a single B adatom on monolayer 1T-ZrS2 / transition-state theory on r2SCAN+rVV10 (remark: this method missed its lab check on barriers; may depend on the cell and k-mesh) / single-path hopping rate in the most favourable direction at 25 °C: 14000 s⁻¹ / single-path hopping rate in the most favourable direction at 100 °C: 870000 s⁻¹ / single-path hopping rate in the most favourable direction at 250 °C: 9.3e+07 s⁻¹ / single-path hopping rate in the most favourable direction at 400 °C: 1.2e+09 s⁻¹